Relaxed structures from a DFT study of Sc on Hf's site next to W on Hf's site in HfO2 (P21/c)

They can include metastable forms, forms that only their symmetry keeps from distorting, and reference structures, such as a clean host or a free molecule. Many lattices were held, and may come from another functional. Learned potentials proposed many of the starting structures, and made any amorphous part.

A supercell with the defect (46 Hf, 96 O, 1 Sc and 1 W atoms, charge +2, net moment 1 μB), relaxed in HSE06:
144
Lattice="-4.2489 10.3633 -5.2169 4.2489 10.3633 5.2169 11.0918 -5.1816 -5.2374" pbc="T T T"
Sc 7.654 5.281 -8.914
O 6.25 6.516 -7.907
O 6.649 3.821 -7.717
O 6.651 9.031 -7.726
O 8.493 0.917 -7.062
O 8.49 11.216 -7.053
O 8.661 6.011 -6.974
O 3.38 6.068 -7.048
Hf 5.082 4.967 -6.756
Hf 5.08 10.137 -6.761
Hf 7.241 2.348 -6.336
Hf 2.197 7.556 -6.313
Hf 7.282 7.573 -6.293
O 9.077 3.576 -6.12
O 9.03 -1.705 -6.031
O 3.907 3.466 -6.02
O 9.018 8.622 -6.039
O -1.224 8.67 -5.99
O 3.901 8.659 -6.016
O 10.806 6.294 -5.491
O 10.874 -3.898 -5.366
O 5.742 1.257 -5.352
O 10.841 1.257 -5.348
O 5.735 6.429 -5.333
O 0.615 6.454 -5.337
O 0.616 11.64 -5.336
O 5.739 11.603 -5.342
O 10.859 11.582 -5.347
O 6.232 3.916 -5.123
O 1.095 9.113 -5.074
O 6.232 9.078 -5.127
O 8.071 1.742 -4.485
O 2.936 6.889 -4.435
O 8.048 6.882 -4.446
O -2.135 12.064 -4.39
O 2.93 12.083 -4.442
O 8.051 12.064 -4.439
Hf -0.47 7.976 -4.154
Hf 9.753 13.165 -4.158
Hf 9.787 -2.402 -4.148
Hf 4.64 2.81 -4.141
Hf 9.783 2.783 -4.109
Hf 4.644 7.978 -4.14
Hf 9.73 8.003 -4.142
Hf -0.352 13.221 -4.143
Hf 4.658 13.176 -4.148
Hf 6.893 0.217 -3.711
Hf 11.984 0.199 -3.706
Hf 1.757 5.404 -3.705
Hf 6.868 5.388 -3.7
Hf 12.003 5.376 -3.696
Hf 1.775 10.597 -3.704
Hf 6.859 10.581 -3.702
Hf 11.974 10.571 -3.716
Hf 6.879 15.762 -3.712
O 8.602 -0.876 -3.43
O 3.462 4.303 -3.407
O 8.594 4.293 -3.443
O 3.444 9.463 -3.399
O 8.577 9.473 -3.417
O 3.481 14.676 -3.418
O 8.602 14.677 -3.424
O -1.554 9.586 -3.34
O 10.435 6.514 -2.79
O 5.315 1.333 -2.738
O 10.428 1.336 -2.738
O 5.306 6.513 -2.727
O 0.212 6.558 -2.726
O 0.165 11.678 -2.723
O 5.299 11.695 -2.737
O 10.411 11.689 -2.732
O 5.315 16.882 -2.737
O 5.789 -1.325 -2.495
O 5.78 3.849 -2.511
O 10.906 3.835 -2.523
O 0.65 3.862 -2.512
O 5.773 9.029 -2.511
O 10.896 9.038 -2.509
O 0.686 14.208 -2.516
O 5.791 14.211 -2.508
O 0.572 9.11 -2.394
O 2.491 0.885 -1.758
O 7.636 0.892 -1.849
O 2.5 6.056 -1.816
O 7.627 6.058 -1.83
O 12.732 6.053 -1.835
O 2.508 11.246 -1.833
O 7.611 11.237 -1.828
O 2.507 16.431 -1.81
Hf 4.221 -0.211 -1.528
Hf -0.914 4.975 -1.53
Hf 4.214 4.97 -1.537
Hf 9.337 4.969 -1.549
W -0.943 10.12 -1.53
Hf 4.218 10.145 -1.532
Hf 9.32 10.138 -1.534
Hf -0.894 15.313 -1.525
Hf 4.222 15.332 -1.541
Hf 1.291 2.412 -1.143
Hf 6.457 2.38 -1.117
Hf 11.562 2.364 -1.091
Hf 1.338 7.539 -1.066
Hf 6.441 7.556 -1.096
Hf 11.566 7.561 -1.103
Hf 1.332 12.729 -1.108
Hf 6.438 12.738 -1.092
Hf 1.312 17.927 -1.08
O 3.042 3.468 -0.781
O 8.166 3.466 -0.821
O 13.26 3.461 -0.82
O 3.019 8.661 -0.786
O 8.151 8.651 -0.803
O 3.029 13.823 -0.82
O 4.874 6.448 -0.118
O 10.002 6.442 -0.146
O 4.863 11.623 -0.124
O 0.266 3.909 0.116
O 5.382 3.949 0.097
O 10.471 3.921 0.094
O 0.174 9.117 0.078
O 5.347 9.112 0.108
O 10.468 9.111 0.104
O 0.221 14.239 0.107
O 5.333 14.294 0.103
O 0.211 19.438 0.097
O 2.063 6.888 0.798
O 7.194 6.911 0.787
O 12.319 6.892 0.775
O 2.011 12.086 0.776
O 7.177 12.078 0.801
O 2.052 17.299 0.819
Hf 3.792 7.986 1.083
Hf 8.908 7.999 1.076
Hf 3.766 13.171 1.056
Hf 6.035 5.429 1.522
Hf 6.001 10.573 1.52
O 2.584 4.225 1.811
O 2.606 9.482 1.818
O 7.718 9.494 1.822
O 2.602 14.683 1.798
O 4.433 6.505 2.493
O 4.44 11.709 2.476
O 4.918 9.032 2.718
Hf 3.362 10.149 3.709
